Calculated properties

| compound | symmetry | system | functional | remark | solute-vacancy binding energy (positive if they attract) [eV] |
|---|---|---|---|---|---|
| HfN | Fm-3m, #225 | niobium diffusion by exchange with a vacancy, substitutional on the Hf site, paired with V_Hf | PBEsol on r2SCAN geometries | not checked against measurements | 0.05 |
| HfC | Fm-3m | Ga migration by the vacancy mechanism, on C's site, paired with a vacancy of C | RPBE on r2SCAN geometries | not checked against measurements | 0.07 |
| Nb4N3 | I4/mmm, #139 | silicon diffusion by exchange with a vacancy, substitutional on the Nb site, paired with V_Nb | RPBE on r2SCAN geometries | not checked against measurements | 0.69 |
| IrAl | Pm-3m, #221 | zinc diffusion by exchange with a vacancy, substitutional on the Ir site, paired with V_Ir | PBEsol on r2SCAN geometries | not checked against measurements | 0.01 |
| RuSi | Pm-3m, #221 | osmium diffusion by exchange with a vacancy, substitutional on the Ru site, paired with V_Ru | RPBE on r2SCAN geometries | not checked against measurements | 0.05 |
| NbC | Fm-3m, #225 | silicon diffusion by exchange with a vacancy, substitutional on the Nb site, paired with V_Nb | RPBE on r2SCAN geometries | not checked against measurements; the ideal crystal is unstable in this method | 0.04 |
| Ru2Al3 | I4/mmm, #139 | gold diffusion by exchange with a vacancy, substitutional on the Ru site, paired with V_Ru | DFT-r2SCAN | not checked against measurements | 0.29 |
| Ni2Si | Pnma, #62 | cobalt diffusion by exchange with a vacancy, at a Ni lattice site with a paired Ni vacancy, cell axes ordered b < a < c | optB86b-vdW on r2SCAN geometries | not checked against measurements | 0.01 |
| ScAl | Pm-3m, #221 | titanium diffusion by exchange with a vacancy, substitutional on the Sc site, paired with V_Sc | optB86b-vdW on r2SCAN geometries | not checked against measurements | 0.12 |
| RhAl | Pm-3m | Si migration by the vacancy mechanism, starting from Si on Rh's site and a vacancy of Rh, whose lowest pair has Si moved to Al's site | DFT-r2SCAN | not checked against measurements; the host rearranges differently round the pair and the lone vacancy | 0.22 |
| V2AlC | P63/mmc, #194 | lanthanum diffusion by exchange with a vacancy, substitutional on the Al site, paired with V_Al | optB86b-vdW on r2SCAN geometries | not checked against measurements; may not be converged with the cell's size | 1.29 |
| ZrC | Fm-3m | Ir migration by the vacancy mechanism, on Zr's site, paired with a vacancy of Zr | optB86b-vdW on r2SCAN geometries | not checked against measurements | 2.26 |
| IrSi | Pnma, #62 | tantalum diffusion by exchange with a vacancy, at an Ir lattice site with a paired Ir vacancy, cell axes ordered b < a < c | RPBE on r2SCAN geometries | not checked against measurements | 0.15 |
| Ti2AlN | P63/mmc | Y migration by the vacancy mechanism, on Al's site, paired with a vacancy of Al | optB86b-vdW on r2SCAN geometries | not checked against measurements | 0.40 |
| CuAl2 | I4/mcm, #140 | iridium diffusion by exchange with a vacancy, begun from Ir on an Al site and an Al vacancy, lowest pair configuration with Ir relocated to an Cu site | PBEsol on r2SCAN geometries | not checked against measurements; a lower, disordered structure isn't counted; the host rearranges differently round the pair and the lone vacancy | 0.31 |
| TaN | P-62m, #189 | indium diffusion by exchange with a vacancy, substitutional on the Ta site, paired with V_Ta | PBEsol on r2SCAN geometries | not checked against measurements; may not be converged with the cell's size | -0.30 |